{"formula": "Pb2BiSbO8", "sg": "Cmmm, #65", "xc": "DFT-HSE06", "computed least direct gap [eV]": 1.44, "computed band gap with spin-orbit coupling [eV]": 0.90, "computed least direct gap with spin-orbit coupling [eV]": 1.40}
{"formula": "Sr2AgPuO6", "sg": "C2/m, #12", "xc": "r²SCAN shifted to the HSE06 gap", "computed onset above band gap [eV]": 0.03, "onset of direct absorption at 10 per μm [eV]": 2.20, "direct absorption at 589 nm [per μm]": 0.31, "efficiency of an ideal solar cell 0.5 μm thick by direct absorption [%]": 19.9}
{"formula": "KLiFeCl5", "sg": "C2/c, #15", "xc": "r²SCAN+U+rVV10", "electron mass (at 5° from c) [m_e]": 44}
{"formula": "Ta6RhSb", "sg": "Pm-3, #200", "xc": "DFT-r2SCAN", "unscreened plasma energy of free electrons [eV]": 2.72, "lowest plasmon [eV]": 21.44, "plasmonic quality −ε1/ε2 at 633 nm": 0.15, "sunlight absorbed by an opaque piece [%]": 38, "daylight through a 10 nm film [%]": 14, "mean interband ε2 from 800 to 2500 nm": 45}